DFT results

## ZnIr2Y3 (#123)
MACE-MPA-0 (machine-learned potential) results
remark: doubtful: the cell is unstable against strain in DFT
second-order elastic constant C44: 46.26 GPa
polycrystalline Poisson's ratio ν (Hill average): 0.331
longitudinal wave velocity of the polycrystalline aggregate: 4.046 km s⁻¹
S-wave velocity of the polycrystalline material: 2.032 km s⁻¹
Debye temperature derived from elastic moduli: 245.8 K

## Mg2Cd2HgSe5 (Imm2)
TASK results
electron effective mass m*: 0.22 mₑ